| formula | system | theory | remark | result |
|---|---|---|---|---|
| N₂ adsorbed on the Ir (211) facet | - | r²SCAN+rVV10//rev-vdW-DF2 | the same calculation in rev-vdW-DF2 missed its lab check on binding energies | harmonic free energy of adsorption at 10 Pa (200 °C) -0.03 eV; harmonic free energy of adsorption at 10 Pa (300 °C) 0.18 eV; harmonic free energy of adsorption at 10 Pa (400 °C) 0.40 eV |
| the gas-phase dissociative electron attachment e⁻ + Ru(OH)2 → Ru(OH) + OH⁻ | - | CCSD(T)//ωB97X-D3(BJ) | not checked against measurements | thermochemical threshold energy at 0 K 2.36 eV |
| wurtzite GaN with Zn on 8.33% of the cation sites and Hf on 8.33% of the cation sites | (0001) film at -2% biaxial strain, one quasi-random Ga40Zn4Hf4N48 cell | r²SCAN+rVV10 | not checked against measurements | longitudinal sound speed along c at open circuit 7.55 km/s |
| clean (110) facet of W | tetraisopropoxohafnium adsorbed on a full inhibitor layer of acetylacetone (enol) (bound by Hacac → C5H7O2* + ½ H2; 2.7 per nm²), less one molecule per cell,, 1.48 nm² surface unit cell | transition-state theory on r²SCAN+rVV10 | not checked against measurements; with estimated vibrations | Arrhenius activation energy of molecular desorption (250 °C) 1.43 eV; log10 of the prefactor of molecular desorption in s⁻¹ (250 °C) 22.6; log10 of the rate constant of molecular desorption in s⁻¹ (150 °C) 5.6; log10 of the rate constant of molecular desorption in s⁻¹ (250 °C) 8.9; log10 of the rate constant of molecular desorption in s⁻¹ (350 °C) 11.1 |